Computed values

1. Ca3La (space group P4/nmm): r²SCAN slope of ln(magnetic moment) vs. ln(volume) 1.76, bulk modulus 18.9 GPa
2. tetragonal GaZnFe2 (space group P4/mmm): r²SCAN Ga-site Vzz -3.42 ×10²¹ V/m², EFG asymmetry (Ga) 0.00, magnitude of e²qQ/h at the Ga site 14.1 MHz, frequency of the uppermost Ga NQR line 7.07 MHz